Mo(CO)3 adsorbed on Mo(111); rev-vdW-DF2; shortest adsorbate-surface Mo-Mo bond length 2.77 Å; d$_{min}$(C–Mo), adsorbate C to surface Mo 2.44 Å; d_Mo–C of the adsorbed species 2.00 Å; d_C–O of the adsorbed species 1.18 Å